Simulation summary

Compound & Case & Method & Remark & Surface-normal component of the infrared intensity per cell [km/mol] \\
\hline
α-cristobalite SiO2(101) with a single-silanol density of 4.9 nm⁻² & band of the Hf-O stretch of OH bonded to Hf (mixed with the bend of OH bonded to Hf; the 2nd highest in wavenumber of 3 such; one mode per cell) at the reacting site before the step Hf-O-H* + TiCl4 → Hf-O-TiCl3* + HCl (earlier: HfCl4 binds at O-H and loses Cl as HCl, then H2O replaces the grafted group's Cl with OH, releasing HCl (three times)), cell area 1.6 nm² & r2SCAN+rVV10 & not checked against measurements; less sure, as it couples to atoms that were held & 0.7 \\